Simulation summary

| Crystal | Symmetry | experiment | Theory | Lattice parameter a [angstrom] | Crystallographic density Dx [g/cc] | Mean nearest-neighbour (NN) spacing [angstrom] | d_min(Se–first shell) [angstrom] | d_max from Se to its first coordination shell [angstrom] |
|---|---|---|---|---|---|---|---|---|
| zinc-blende ZnSe | F-43m | a = 5.667 Å (zinc blende, 300 K), density 5.263 g/cm³ (stilleite, cubic, 298 K, X-ray cell volume) | PBEsol | 5.630 | 5.371 | 2.438 | 2.438 | 2.438 |